[DFT-HSE06] In7Ni4Rh2Sn (Pm): density of states within about 0.4 eV of the Fermi level = 0.407 states/eV per atom